{"compound": "zinc-blende CdTe", "space_group": "F-43m", "system": "As on Te's site next to In on Cd's site, charge 0, atom: Cd with 1 As at 2.62 Å and 3 Te at 2.87 to 2.88 Å, 2.6 Å from the defect", "method": "r2SCAN", "ground-state partial charge on cadmium from Bader analysis [e]": 0.58, "Δq_Bader(Cd) relative to the pristine bulk [e]": -0.02}
{"compound": "titanium carbide (TiC)", "space_group": "Fm-3m", "system": "interstitial Cd diffusion", "method": "r2SCAN", "cadmium Bader net charge in the minimum-energy state [e]": -0.07, "Cd magnetic moment in the lowest-energy configuration [μ_B]": 0, "relaxation volume in the lowest-energy state [Å3]": 22.6, "closest Cd-C contact in the lowest-energy structure [Å]": 2.33, "closest Cd-Ti contact in the lowest-energy structure [Å]": 2.41}
{"compound": "hexagonal gallium nitride", "system": "F at the N position complexed with Cd at the Ga position, charge -1, atom: Cd with 3 N at 2.17 to 2.26 Å and 1 F at 2.24 Å, part of the defect", "method": "r2SCAN", "ground-state partial charge on cadmium from Bader analysis [e]": 0.93}
{"compound": "Ta2C", "space_group": "P-3m1", "system": "Cd on C's site", "method": "r2SCAN", "Cd Bader charge [e]": -0.73, "Cd magnetic moment [μ_B]": 0, "defect relaxation volume [Å3]": 18.1, "minimum Cd-Ta distance [Å]": 2.51, "minimum Cd-C distance [Å]": 3.14}
{"compound": "titanium disilicide (TiSi2)", "space_group": "Cmcm", "system": "Cd at the Ti position", "method": "r2SCAN", "Cd Bader charge [e]": 0.45, "Cd magnetic moment [μ_B]": 0, "defect relaxation volume [Å3]": 12.2, "minimum Cd-Si distance [Å]": 2.66, "minimum Cd-Ti distance [Å]": 3.29}
{"compound": "IrAl", "space_group": "Pm-3m", "system": "Cd diffusing by the vacancy mechanism, on Ir's site, paired with a vacancy of Ir", "method": "r2SCAN", "cadmium Bader net charge in the minimum-energy state [e]": -0.31, "Cd magnetic moment in the lowest-energy configuration [μ_B]": 0, "relaxation volume in the lowest-energy state [Å3]": 1.0, "closest Cd-Al contact in the lowest-energy structure [Å]": 2.63, "closest Cd-Ir contact in the lowest-energy structure [Å]": 2.93}
{"compound": "diniobium nitride (Nb2N)", "space_group": "P-31m", "system": "interstitial Cd diffusion", "method": "r2SCAN", "cadmium Bader net charge in the minimum-energy state [e]": -0.90, "Cd magnetic moment in the lowest-energy configuration [μ_B]": 0, "relaxation volume in the lowest-energy state [Å3]": 24.0, "closest Cd-Nb contact in the lowest-energy structure [Å]": 2.47}
{"compound": "NiAl", "space_group": "Pm-3m", "system": "Cd migration by the vacancy mechanism, on Ni's site, paired with a vacancy of Ni", "method": "r2SCAN", "cadmium Bader net charge in the minimum-energy state [e]": -1.07, "Cd magnetic moment in the lowest-energy configuration [μ_B]": 0, "relaxation volume in the lowest-energy state [Å3]": 8.2, "closest Cd-Al contact in the lowest-energy structure [Å]": 2.61, "closest Cd-Ni contact in the lowest-energy structure [Å]": 2.82}
{"compound": "molybdenum (Mo)", "space_group": "Im-3m", "system": "Cd diffusing by the vacancy mechanism, on Mo's site, paired with a vacancy of Mo", "method": "r2SCAN", "cadmium Bader net charge in the minimum-energy state [e]": -0.23, "Cd magnetic moment in the lowest-energy configuration [μ_B]": 0, "relaxation volume in the lowest-energy state [Å3]": -3.3, "closest Cd-Mo contact in the lowest-energy structure [Å]": 2.75}
{"compound": "iridium monosilicide (IrSi)", "space_group": "Pnma", "system": "interstitial Cd diffusion, axes b < a < c", "method": "r2SCAN", "Bader charge on Cd at the saddle point [e]": 0.07, "μ(Cd) at the transition state [μ_B]": 0, "relaxation volume at the saddle point [Å3]": 26.0, "nearest cadmium-silicon distance at the transition state [Å]": 2.36, "nearest cadmium-iridium distance at the transition state [Å]": 2.59}